Calculated properties

According to HSE, a Zn_In-Zr_In pair in bixbyite diindium trioxide (Ia-3) (charge +1, spin 1/2, on the In site with 6 O at a mean 2.19 Å and the In site with 6 O at a mean 2.19 Å, about C1 symmetry, nucleus: O with 1 Zn at 2.05 Å and 3 In at 2.19 to 2.24 Å, 2.86 Å from the atom with the most spin) has a l = 1 component of the spin population in the atom's PAW sphere of 0.038 electrons.

According to r2SCAN+rVV10, Al-substituted polar orthorhombic ZrO2 with Al on 12.5% of cation sites and 3.12% of the O sites vacant to compensate it (clamped to the polar phase's (111) plane at 0% biaxial strain, in its own lowest orientation, one quasi-random Zr28Al4O62 cell) (remark: the best-oriented polar phase is strongly distorted) has a mean Bader charge on Al atoms of 2.59 e, a mean Bader charge on Zr atoms of 2.68 e and a mean Bader charge on O atoms of -1.38 e.

According to PBEsol ΔSCF on r2SCAN+rVV10 geometries, a C atom (in C3H7O; bonded to 3 H and C; one of 2 alike) of the adsorbed product of the step Ti(OiPr)4 → Ti(OiPr)3* + OiPr* on clean (100)-oriented TiN surface (coverage 0.86 per nm²) (remark: not checked against measurements; not fully relaxed in its magnetic state; the product may have lower forms; a charge-transfer final state, so the main line may lie higher) has a core-level C 1s binding-energy shift (relative to C bonded to 3 H and C in gaseous Ti(OiPr)4, after adding the adsorbate-free surface's work function) of -1.13 eV.

At the DD-r2SCAN level, the point defect N_O in A-lanthanum sesquioxide (net spin 1 μB at charge +2 and 0 μB at charge +1) (remark: one charge is never the lowest (negative U); such barriers missed their lab check, and real ones can be far lower) shows a classical electron capture barrier at charge +2 from the configuration coordinate diagram of 1.24 eV and an electron capture barrier from Marcus theory (initial charge state +2) of 0.91 eV.

At the GGA-PBEsol level, the band of the Zn-C stretch of CH2 bonded to C and Zn (one mode per cell) at the reacting site after the step ZnEt2 → ZnEt* + Et* on clean Rh(111) (1.0 nm² cell) (remark: such values missed their lab check in r2SCAN+rVV10; the product may have lower forms) shows a harmonic wavenumber of 502 cm-1.

At the r2SCAN+rVV10 level, Zn single atom + V_S(top) in free-standing 1T-PtS2 monolayer (remark: this method missed its lab check) shows an E_ads at the most favorable site, referenced to the isolated atom, positive for binding of 1.61 eV, a penetration transition-state energy vs. free atom of 0.27 eV, a ΔE at the most stable site vs. bulk Zn of 0.07 eV and an energy change on moving one Zn atom from the bulk to the transition state for crossing the sheet of 1.95 eV.

At the r2SCAN-D4/SMD//B3LYP-D4 level, the aqueous cleavage of the Ga-P bond of Ga(OH)2(H2O)-PH2 (a cluster model of GaP) by H3PO4 (2 further explicit waters, etchant at 1 mol/L, a path on which the metal first binds the new group) (remark: this method missed its lab check; includes the metal's uptake of water; the metal may hold too few waters) shows a reactant-complex free energy at 25 °C, referenced to the free reactants of -37.0 kJ mol⁻¹, a Gibbs free energy of the first transition state (Ga-O bond formation) relative to the separated reactants at 25 °C of -1.0 kJ mol⁻¹, a ΔG for forming the first intermediate, with the bond unbroken and a new non-water ligand on the metal, from the separate reactants at 25 °C of -52.7 kJ mol⁻¹, a Gibbs free energy of TS2 (2 H transfers) relative to the separated reactants at 25 °C of -3.2 kJ mol⁻¹, a G_rel of intermediate 2 after coordination of a new non-water ligand to the metal and before bond cleavage (25 °C, reference: separated reactants) of -29.0 kJ mol⁻¹ and a ΔG(separated reactants → product complex) at 25 °C of -34.2 kJ mol⁻¹.

At the r2SCAN ΔSCF on r2SCAN+rVV10 geometries level, a Cl atom (in AlCl2; bonded to Al, and to Pt of the surface) of the adsorbed product of the step AlCl3 → AlCl2* + Cl* on clean Pt(111) (coverage 0.94 per nm²) (remark: not checked against measurements; the program warned about the relaxation's electronic state; the product may have lower forms) shows a BE(Cl 2p3/2) + Φ(adsorbate-free surface) − BE(Cl 2p3/2, Cl bonded to Al in AlCl3 gas) of -2.56 eV, a Cl 2p3/2 BE shift, initial-state part (adsorbate-free surface WF added, reference: Cl bonded to Al in gas-phase AlCl3) of 0.57 eV and an electronic relaxation part of the work-function-corrected chlorine 2p3/2 XPS shift vs. Cl attached to Al in AlCl3 vapour (Φ of the adsorbate-free surface added) of -3.13 eV.

According to r2SCAN+rVV10, one CH4 molecule in a-SiC:H with 42 at.% H (modeled as Si40C44H60) (at one cell's bottleneck, in a ring of 9 Si and 9 C atoms, centred 1.29 Å from the nearest atom of the undisturbed glass, closest contact H to H 1.69 Å) (remark: not checked against measurements; the glass is a bond-switching model) has an Ea for permeation (highest transition state on the easiest route through the glass vs. the free gas) of 2.67 eV, a migration energy Em (deepest site to the peak of the lowest-barrier path across the glass) of 2.55 eV and a zero-point energy correction to the permeation barrier of 0.16 eV.

At the DD-r2SCAN level, Hf on Ga's site next to N on O's site in β-Ga2O3 (C2/m) (in its lowest form at each charge) (remark: not checked against measurements) shows an Ω_rel at q = 0 of 10.7 Å³, a slope of the defect formation energy versus biaxial strain in the (001) plane (tensile positive) for charge state 0 of -194 meV/% and a strain coefficient of the formation energy for uniaxial stress along [100], tension positive, charge state q = 0 of -47 meV/%.

According to PBEsol on HSE06 geometries, a F_O-F_O pair in sinoite (disilicon dinitride oxide) (charge -1, spin 1/2, about Cs symmetry, nucleus: F with 2 Si at 1.89 to 1.92 Å, part of the defect, 1.89 Å from the atom with the most spin) (remark: this charge is never the stable one; in a test radical the isotropic part was over 25% off the all-electron value) has a ¹⁹F isotropic hyperfine interaction A_iso of 368 MHz and a ¹⁹F dipolar hyperfine coupling T (A∥ = A_iso + 2T) of 145 MHz.

At the harmonic transition-state theory on RPBE//rev-vdW-DF2 level, the reaction Me-amd* → CH3NC(CH3)NCH2* + H* on Ni/Si-terminated NiSi(010) (axes b < a < c) (Me-amd: N,N'-dimethylacetamidinate) (remark: the barrier may be too low, as DFT didn't follow the whole path) shows a base-10 logarithm of the forward reaction rate constant in s⁻¹ at 200 °C of -1.4, a base-10 logarithm of the forward reaction rate constant in s⁻¹ at 300 °C of 1.1, a base-10 logarithm of the forward reaction rate constant in s⁻¹ at 400 °C of 2.8 and a log10 of the reverse rate constant in s⁻¹ at 300 °C, per site at unit coverages of -1.2.

At the r2SCAN on HSE06 geometries level, the point defect Ni_Y in bixbyite yttrium sesquioxide (charge -2, spin 1/2, on the Y site with 6 O at a mean 2.28 Å, about C1 symmetry, nucleus: O with 1 Ni at 2.06 Å and 3 Y at 2.22 to 2.29 Å, 2.06 Å from the atom with the most spin) (remark: in a test radical the isotropic part was over 25% off the all-electron value) shows a ¹⁷O Fermi contact term of -25.8 MHz and a ¹⁷O anisotropic hfi parameter (A∥ − a)/2 of -5.83 MHz.

At the GGA-PBEsol level, P diffusion along the (11-21)[1-100] symmetric tilt grain boundary in hcp Ru (remark: the same calculation in r2SCAN missed its lab check) shows an energy difference between substitutional P and the most stable state of P there of 0.00 eV, an energy of the P_Ru–V_Ru pair relative to the most stable P state there of 1.69 eV and a P interstitial(cy) energy relative to the P ground-state configuration there of 2.96 eV.

At the r²SCAN level, an In atom (bonded to 5 O; 3.00 Å from the defect) at interstitial H (charge +1; as a hydroxyl; nearest metals Ga at 2.3 Å, Ga at 2.6 Å, In at 2.7 Å, Ga at 2.8 Å and In at 3.0 Å) in amorphous In-Ga-Zn oxide (In:Ga:Zn = 1:2:1) (remark: not checked against measurements; a learned potential made the glass; without the cell's charged background, about 0.2 eV higher per unit of positive charge; with the core hole its sign may differ) shows an initial-state In 1s core-level binding energy shift relative to the In average in the defect-free film of -0.10 eV and an initial-state In 1s core-level shift (CLS) from the same atom's binding energy in the pristine structure of 0.22 eV.

At the binary-encounter-Bethe (BEB) theory on Hartree-Fock orbitals with an ωB97M-V threshold level, gaseous Si(OEt)4 (name: tetraethoxysilane (TEOS)) (remark: this method missed its lab check) shows a peak value of the total electron ionisation cross-section Q_ion of 29.2 Å².